Simulation summary

| Formula | Symmetry | Case | Theory | Quadrupole coupling eQVzz/h of ¹³⁷Ba [MHz] | Net spin on the atom (in its Voronoi cell) [electrons] |
|---|---|---|---|---|---|
| monoclinic hafnium(IV) oxide | No. 14 | complex formed by Ba on the Hf site and W on the Hf site, charge -1, spin 1/2, about C1 symmetry, nucleus: Ba with 8 O at 2.36 to 3.36 Å, part of the defect, 3.69 Å from the atom with the most spin | r²SCAN on HSE06 geometries | 114 | -0.001 |